crystal  symmetry  system  experiment  functional  remark  theoretical band gap [eV]
AsK3O9Ta2  P-3m1  -  -  PBEsol  -  2.80
Cu2ZnSiS2Te2  C2  -0.75% biaxial strain in the (001) plane  -  PBEsol  -  0.74
S3Se3Ti2Zr  P3m1  lattice parameters set to ZrSn2S3Se3 values  -  HSE06+D3(BJ)  -  0.78
CuSbSn2  R3m  -  -  PBEsol  -  0.00
Hg2Se5Sn4Te  P3m1  -  -  PBEsol  -  0.00
I7PbSnY  Cm  -  -  TASK  -  3.04
SrRuGa  P4/nmm  -  -  optB86b-vdW  -  0.00
S2TeZn3  I-4m2  uniaxially strained by -1% along [001]  -  DD-RSH-CAM  -  2.51
Zr3SSeTe4  P3m1  -  -  LDA  -  0.00
tetragonal BaO2  I4/mmm  -  -  HSE06  -  3.80
Fe2Ge2Y  I4/mmm  -  band gap = 0 eV (ThCr2Si2 type, a metal, no gap)  HSE06  doubtful: it relaxed to a cell whose proportions differ from the given one's by over 8%  0.00
GeSi3  Cmcm  -  -  MS2  -  0.89
CHf2  P-3m1  -  -  HSE06  -  0.00
Mg2HgZn5Se8  P3m1  +3% uniaxial strain along [11-20], other dimensions held  -  DD-RSH-CAM  -  1.92
CsTe3V  C2221  -  -  M06-SX  -  0.00
CdTe  R3m  -  CdTe (zincblende, F-43m): band gap = 1.56 eV (300 K)  GW (G0W0@r2SCAN)  -  1.66